Q: What does r2SCAN meta-GGA give for orthorhombic Pt₆VTa (Cmmm) (+2.4% biaxial strain in the (001) plane, other dimensions held)?
A: The net magnetic moment is 0.2 μB/atom.

Q: What does PBEsol on HSE06 bands+SOC give for tetragonal rutile tin dioxide (+1% biaxial strain in the (100) plane)?
A: The electron mobility at 300 K (mean over directions) is 392.8 cm²/(V s), the electron mobility at 300 K (in the strained plane, on average) is 422.3 cm²/(V s) and the electron mobility at 300 K (normal to the strained plane) is 333.7 cm²/(V s).
As measured, unstrained SnO2 (P42/mnm) has an electron mobility of 240 cm²/(V s) (approximate).

Task: estimate the DFT-LDA result for trigonal Pb₂MgS₃ (P3m1).
Answer: calculated smallest direct gap 1.197 eV

Q: What does DFT (PBEsol) give for orthorhombic RuMoTi₂N₂ (Imm2) (remark: doubtful: it relaxed to a cell whose proportions differ from the given one's by over 8%)?
A: The volume is 12 Å³/atom.

Task: estimate the DFT (PBEsol) result for ZrSc2Pt3Pd3In3 (Imm2) (+2% biaxial strain in the (100) plane, other dimensions held) (remark: without LO-TO splitting).
Answer: highest zone-center phonon frequency 205 cm-1

Q: What does r2SCAN+SOC give for tetragonal K₂SeI₄ (I4/mmm) (+3.38% shear strain between [001] and [110])?
A: The calculated smallest direct gap is 1.677 eV.

Task: estimate the DFT (PBEsol) result for tetragonal SnIn₂Se (I4̄2d).
Answer: calculated band gap 0.0 eV

Task: estimate the r2SCAN+rVV10 result for trigonal SnAlTe₃ (P3̄1m) (+2% biaxial strain in the (0001) plane).
Answer: volume 33 Å³/atom

Task: estimate the BEEF-vdW result for anti-ThCr2Si2-type BiGd₂O₂ (+0.5% uniaxial strain along [001]).
Answer: volume 22 Å³/atom

Task: estimate the DFT-LDA result for MnNi3S4 (P-43m) (-1.5% biaxial strain in the (110) plane).
Answer: density of states within about 0.2 eV of the Fermi level 0.513 states/eV per atom

Task: estimate the HISS result for Zr2N2Se (P63/mmc) (+0.5% biaxial strain in the (0001) plane) (remark: without LO-TO splitting).
Answer: highest zone-center phonon frequency 703 cm-1

Q: What does MACE-MPA-0 (machine-learned potential) give for tetragonal Ir₂HfB₂ (I4/mmm)?
A: The shear modulus (Hill average) is 122.5 GPa, the Young's modulus (Hill average) is 318.4 GPa, the elastic constant C11 is 367.1 GPa, the elastic constant C12 is 215.0 GPa, the elastic constant C13 is 190.5 GPa and the elastic constant C33 is 457.6 GPa.